At the r2SCAN+rVV10 level, C6H12CuN2O4 (P21/c, No. 14) shows a m*_DOS (electrons) of 19 m₀, an electron effective density of states (Nc) at 300 K of 2.1e+21 cm⁻³, a separation between the lowest conduction band and the next one of the same spin of 2.45 eV, a hole eff. mass of 15 m₀, a hole density-of-states effective mass of 13 m₀ and a valence band effective density of states Nv at 300 K of 1.2e+21 cm⁻³.
According to r2SCAN+U, NaLiUF6 (P42nm) has a m*_DOS (electrons) of 29 m₀, an electron effective density of states (Nc) at 300 K of 3.9e+21 cm⁻³, a separation between the lowest conduction band and the next one of the same spin of 0.00 eV, an exchange splitting between the conduction band minima of the two spin channels of 0.65 eV, a hole density-of-states effective mass of 31 m₀ and a valence band effective density of states Nv at 300 K of 4.4e+21 cm⁻³.